DFT results

Formula, Symmetry, Method, p-type Fermi-level pinning energy above the valence-band maximum [eV], n-type doping limit below the conduction band minimum [eV]
Ag₂InGaO₄, #164, "the study of doping limits (r2SCAN, against HSE06's band edges)", -0.58, -0.29